## amorphous InGaZnO4 (cooled at 3 K/ps), Zn atom (neighbours O at 1.86, 1.87 and 2.05 Å; nearest metal Ga at 2.89 Å; 2.34 Å from the defect) at an O vacancy (charge +1; the missing O was bonded to 1 In, 1 Ga and 2 Zn; nearest metals In at 1.7 Å, Ga at 2.0 Å, Zn at 2.3 Å, Zn at 2.6 Å and Ga at 3.5 Å)
LAK on r²SCAN geometries results
remark: a learned potential made the glass; this form is never the stable one in HSE06
local s spin magnetization inside the PAW sphere: -0.001 electrons
p-orbital spin population in the atom's PAW sphere: 0.002 electrons
nd↑ − nd↓ in the atom's PAW sphere: 0.006 electrons